Simulation summary

We ran r²SCAN+rVV10 on bare ZrN(100) following sulfur adsorption, 9.5 × 10¹⁴ cm⁻² S added (periodic surface cell, 0.84 nm² in area) (remark: a rebuilt layer, which a real surface needn't reach; the slab may be too thin) and found that its nbb,broken per simulation cell is 16.

We ran r²SCAN ΔSCF on HSE06 geometries on an added S atom (bonded to 3 O at 1.48 to 1.54 Å and 1 In at 2.57 Å; 0.9 Å into the amorphous InGaZnO4 from the interface) at an O vacancy with added S (charge +6; 0.9 Å into the amorphous InGaZnO4 from the interface) in a stack of a-Al2O3/a-InGaZnO4 stack (remark: atoms' shifts narrowly missed their lab check; one small model of the interface; includes a wider rearrangement of the stack; an unsure alignment; atoms move off their sites) and found that its S 2p3/2 BE vs. amorphous InGaZnO4 VBM (calibrated to one measured line) is 167.64 eV.

When the homogeneous gas-phase protolytic reaction between SiF2(NH2)2 and NH3 producing SiF(NH2)3 and HF is calculated with transition-state theory with Eckart tunneling on ωB97M-V//ωB97X-D3(BJ) (remark: this method missed its lab check on rates), the log10 P_rxn (per collision, T = 100 °C, high-pressure limit) is -16.6, the log10 P_rxn (per collision, T = 200 °C, high-pressure limit) is -14.2, the log10 P_rxn (per collision, T = 300 °C, high-pressure limit) is -12.6 and the log10 P_rxn (per collision, T = 400 °C, high-pressure limit) is -11.5.

When an In vacancy plus 2 extra H atoms near the interface between (001)-oriented bixbyite In2O3 and an amorphous Al2O3 overlayer (in bixbyite In2O3, 3.7 Å from interface 1) is calculated with HISS (remark: one site in one model; not checked against measurements), the binding energy against dissociation into 2 free H atoms (positive = bound), with charge +1 conserved is 9.58 eV, the binding energy against dissociation into 2 free H atoms (positive = bound), with charge 0 conserved is 9.88 eV, the binding energy against dissociation into 2 free H atoms (positive = bound), with charge -1 conserved is 10.97 eV, the binding energy (positive if bound) relative to 2 free H atoms (Fermi level at the VBM of bixbyite In2O3) is 11.29 eV, the binding energy (positive if bound) relative to 2 free H atoms (Fermi level at mid-gap of bixbyite In2O3) is 10.07 eV and the binding energy (positive if bound) relative to 2 free H atoms (Fermi level at the CBM of bixbyite In2O3) is 8.14 eV.

When the reaction IrCp(CO)2* → Ir(CO)2* + (Cp)* on Ir(211) precovered with 7.7 CO per nm² (slab area 1.82 × 10⁻¹⁴ cm² per cell) is calculated with rev-vdW-DF2 (remark: the saddle has no imaginary mode on a rigid slab), the Ir-C separation at the saddle point for the dissociating bond is 2.63 angstrom, the q_ads(TS), net Bader charge is -0.09 e and the zero-point energy contribution to the forward activation barrier is -0.02 eV.

When the aluminum–germanium complex (Al_{Y}–Ge_{Y}) in C-type Y2O3 (Q = +1 e, one Y site with CN = 6, d(Y–O) = 2.28 Å, the other with CN = 6, d(Y–O) = 2.25–2.33 Å) is calculated with r²SCAN, the Q_O (Bader, single atom at r = 1.4 Å from the defect centre) is -1.52 e, the Q_O (Bader, single atom at r = 1.6 Å from the defect centre) is -1.36 e, the Q_O (Bader, single atom at r = 2.5 Å from the defect centre) is -1.54 e, the Q_O (Bader, single atom at r = 2.7 Å from the defect centre) is -1.41 e, the Q_Y (Bader, single atom at r = 2.8 Å from the defect centre) is 2.21 e and the O QTAIM charge (single atom, 2.8 Å from the defect centre, lower-valued of 2 site types there) is -1.52 e.

When the lithium–titanium complex (Li_{Ga}–Ti_{Ga}) in monoclinic Ga2O3 (charge +2, spin 3/2, on the Ga site with 4 O at a mean 1.84 Å and the Ga site with 6 O at a mean 2.00 Å, about Cs symmetry, nucleus: Ti with 6 O at 1.88 to 2.13 Å, part of the defect, 3.65 Å from the atom with the most spin) is calculated with DD-PBE0 on HSE06 geometries (remark: not checked against measurements; the ground state is unsure; the sign means little, as η is near 1), the CQ(⁴⁷Ti) is 29.8 MHz.

We ran r²SCAN on chlorine on the carbon site in 3C-SiC (total magnetization (μB): 0 for q = +3, 1 for q = +2) (remark: such values missed their lab check) and found that its Franck–Condon shift dFC in charge state +3, from the geometry of charge state +2 is 0.13 eV, its Huang–Rhys factor S for relaxation in charge state +3 from the geometry of charge state +2 is 1.4, its effective phonon frequency ħΩ for charge state +3 in the +3/+2 configuration coordinate diagram is 70 meV, its Franck–Condon shift dFC in charge state +2, from the geometry of charge state +3 is 0.13 eV, its Huang–Rhys factor S for relaxation in charge state +2 from the geometry of charge state +3 is 1.4 and its effective phonon frequency ħΩ for charge state +2 in the +3/+2 configuration coordinate diagram is 68 meV.

We ran ωB97M-V/SMD//B3LYP-D4 on the intermediate in the aqueous cleavage of the Si-H bond of Si(SiH3)3-H (a cluster model of silicon) by HF2⁻ (6 further explicit waters, etchant at 1 mol/L, associative path; at this point: adduct) and found that its WBI of the Si–H bond to the leaving group is 0.89, its partial charge on the central Si from IAO population analysis is 0.35 e, its IAO charge on the leaving H is -0.16 e and its Si–F Wiberg index for the newly created bond is 0.26.

We ran HSE06 ΔSCF on r²SCAN geometries on a Ga atom (neighbours O at 1.79, 1.86, 1.87 and 1.89 Å; nearest metal Ga at 2.91 Å) in amorphous oxide with a metal composition of In:Ga:Zn = 4:1:1 (quenched structure 6, no defects) (remark: not checked against measurements; a learned potential made the glass) and found that its Ga 2p BE shift vs. mean Ga BE of the defect-free film is 0.17 eV.

When a Ga atom (bonded to 3 N at 1.87 to 1.89 Å; 2.3 Å from the defect's centre; 1.1 Å into the GaN from the interface at the Ga face (0001) of GaN) at an O vacancy (charge +2; 0.7 Å into the amorphous SiO2 from the interface at the Ga face (0001) of GaN) in a stack of SiO2/GaN stack with interfaces on the polar GaN faces is calculated with r²SCAN ΔSCF on HSE06 geometries (remark: atoms' shifts narrowly missed their lab check; one small model of the interface), the defect-induced shift in the Ga 2p binding energy of the same atom is 1.33 eV.

We ran HSE06 ΔSCF on r²SCAN geometries on an O atom (of a hydroxyl; neighbours Zn at 1.97 Å (which has 4 O), In at 2.17 Å (6 O), In at 2.60 Å (6 O); H at 0.975 Å; 0.98 Å from the defect) at interstitial H (charge -1; as a hydroxyl; nearest metals Zn at 2.4 Å, In at 2.6 Å, Ga at 2.6 Å, In at 2.7 Å and In at 2.9 Å) in amorphous In-Ga-Zn oxide (In:Ga:Zn = 3:1:1) (remark: a learned potential made the glass; metals trap two of the electrons, and in HSE06 such forms are almost never as stable as charge +1; includes a lasting rearrangement of the glass; without the cell's charged background, about 0.2 eV higher per unit of positive charge) and found that its O 1s BE shift vs. mean O BE of the defect-free film is 1.22 eV.

We ran r²SCAN with a full core hole on a hydroxyl's O at interstitial H (charge +1) in amorphous In-Ga-Zn oxide (In:Ga:Zn = 10:1:1) (remark: such values missed their lab check; a learned potential made the glass; some sites aren't minima in HSE06; some sites include a lasting rearrangement of the glass) and found that its mean O K-edge NEXAFS onset of the 13 sites having 3 In as bonded neighbours (threshold of 0.25 Mb, spectra broadened by 1 eV and calibrated to the experimental peak of ZnO) is 533.26 eV, its centre of gravity of the oxygen K-edge absorption spectrum over 528–548 eV, with 1 eV broadening and calibration to the measured peak of ZnO, averaged across 28 sites is 539.29 eV, its spectral centre of mass of the O K-edge absorption (528 to 548 eV, 1 eV smearing, calibrated using the measured peak of ZnO, minimum among 28 sites) is 538.80 eV, its centroid energy Ec of the O K-edge X-ray absorption spectrum (integration window 528–548 eV, 1 eV broadening, measured ZnO peak as energy calibrant, largest value for 28 sites) is 539.94 eV, its site-to-site variation (1σ) in the O K-edge XAS centroid energy across 28 sites is 0.30 eV and its O K-edge XAS centroid (528–548 eV, 1 eV broadening, calibrated to the measured ZnO peak, averaged over the 6 O sites bonded to 2 In) is 539.21 eV.

We ran B3LYP-D4/C-PCM on the second transition state in the aqueous oxidation of the Si-Si bond of SiF-Si across the dimer of a nine-atom cage cut from Si(100) and capped with H (a cluster model of silicon) by HO2⁻ (3 further explicit waters, etchant at 1 mol/L, multistep oxidation; at this point: Si-O forms, Si-Si breaks, O-O breaks and H transfer) and found that its distance between the central Si and the leaving Si is 2.594 angstrom and its unsigned wavenumber of the imaginary mode is 355 cm-1.

When substitutional gallium in cubic diamond (C) (charge 0, spin 1/2, about C3v symmetry, nucleus: C with 3 C at 1.49 to 1.50 Å and 1 Ga at 1.86 Å, with the most spin) is calculated with HSE, the smallest-magnitude principal value of the ¹³C hyperfine tensor is 4.44 MHz, the ¹³C hyperfine tensor eigenvalue with the second-largest absolute value is 4.44 MHz, the A(¹³C) principal value (largest in magnitude) is 133 MHz and the core polarisation term of the ¹³C isotropic HFCC is -50.4 MHz.

We ran r²SCAN-D4/SMD//B3LYP-D4 with 12 explicit outer waters on the aqueous equilibrium [Co(NO3)2(H2O)3] + NO3⁻ ⇌ [Co(NO3)3(H2O)3]⁻ (ligand, in any protonation state: nitrate) (remark: the same calculation in ωB97M-V/SMD missed its lab check; the method's mean absolute error on like measurements is 2.9 log units) and found that its log₁₀ K_bind (25 °C) is -0.2.

We ran r²SCAN with semicore states on an O atom (bonded to 1 In and 4 Zn at 1.96 to 2.52 Å) in amorphous In-Zn oxide (In:Zn = 1:3) (defect-free, quenched sample 5) (remark: such values missed their lab check; a learned potential made the glass) and found that its electric quadrupole coupling constant C_Q of the O-17 nucleus is -0.87 MHz.

When the reaction O-H* + InCl3 → O-InCl2* + HCl (first ligand exchange) on bixbyite In2O3(111) ALD starting surface with 3.4 bridging hydroxyls (OH) per nm² (slab model with a 1.78 nm² lateral cell) is calculated with RPBE//r²SCAN+rVV10 (remark: r2SCAN+rVV10 missed its lab check on barriers; a barrierless path may exist; a higher saddle may lie on the way; the saddle may be that of another motion), the activation energy from the adsorbed state is 1.41 eV, the ΔETS with reactants at infinite separation as reference is 0.44 eV and the energetic span of the reaction path, desorption included (largest rise from any state to a later one) is 1.47 eV.

We ran PBE0-D3(BJ)/SMD//B3LYP-D4 on Si–Si scission by aqueous NH4⁺/HF2⁻ in Si(SiH3)3-SiH3 (Si cluster model) (3 additional explicit water molecules, 1 M preassociated etchant, direct pathway without adduct formation) (remark: this method missed its lab check; the change with temperature is unreliable) and found that its decadic logarithm of the Eyring–Polanyi rate per bond in s⁻¹ at 80 °C with the pre-formed etchant complex at 1 mol dm⁻³ is -10.1.

When one impact of a neutral 50 eV Xe atom on pristine (-111) facet of m-HfO2 (along the surface normal, aiming point 0.1 Å from the uppermost Hf atom, trajectory missing O at the top by 1.69 Å and Hf 0.9 Å below the top by 0.10 Å, 0 K slab, depth d > 0 below the host's highest atom, d < 0 above it) is calculated with r²SCAN molecular dynamics (remark: one trajectory, not a mean), the projectile kinetic energy at 1.3 fs is 50.03 eV, the projectile kinetic energy at 8.9 fs is 50.06 eV, the projectile kinetic energy at 16.5 fs is 49.96 eV, the projectile kinetic energy at 24.1 fs is 49.01 eV, the projectile kinetic energy at 31.9 fs is 42.38 eV and the projectile kinetic energy at 41.3 fs is 8.95 eV.

When a Cl atom (in ClMoO2; bonded to Mo) of the adsorbed product of the step S-H* + MoO2Cl2 → S-MoO2Cl* + HCl on Ge(100)-(2×1) with one SH and one H coadsorbed on each dimer in a non-alternating arrangement along the row (adsorbed at an areal density of 0.78/nm²) is calculated with r²SCAN ΔSCF on r²SCAN+rVV10 geometries (remark: not checked against measurements; the product may have lower forms; less sure, as electrons probably drifted into a level that the hole pulls down), the Cl 2p3/2 core-level shift (CLS) from the line of Cl bound to Mo in gas-phase MoO2Cl2 is -2.35 eV and the electronic relaxation part of the chlorine 2p3/2 XPS shift, referenced to Cl attached to Mo in MoO2Cl2 vapour is -1.97 eV.

We ran optB88-vdW//rev-vdW-DF2 on the fragmentation of adsorbed Ni(CH3)Cl into NiCl and CH3 adspecies on Al-terminated NiAl(100) (remark: the same calculation in rev-vdW-DF2 missed its lab check; the saddle has no imaginary mode on a rigid slab) and found that its activation barrier relative to the adsorbed reactant is 0.46 eV.

We ran r²SCAN+rVV10 on a Si atom (in a molecule with no bond to the surface; bonded to 3 H and N) of intact adsorbed SiH3(NiPr2) on amorphous Al2O3 with a surface OH density of 7.2 nm⁻² (adsorbed at an areal density of 0.90/nm²) (remark: one small patch, and a learned potential made the glass; the surface is metastable, as it has a lower form) and found that its minimum bond distance r_min(Si–H) is 1.48 angstrom, its longest Si–H bond length is 1.49 angstrom, its Si–N bond length is 1.75 angstrom and its perpendicular height above the outermost heavy atom of the adsorbate-free substrate is 0.8 angstrom.

We ran LDA on layered hexagonal (held flat) BeO with Zn on 8.33% of the cation sites (stress-free, one quasi-random Be44Zn4O48 cell) (remark: not checked against measurements) and found that its a-axis length is 2.739 angstrom and its c-axis lattice constant is 4.752 angstrom.